crystal & symmetry & functional & remark & formation energy [eV per atom] \\
\hline
TiWO3 & C2/m & SCAN+rVV10 & doubtful: it includes the strain energy of another functional's geometry & -2.37 \\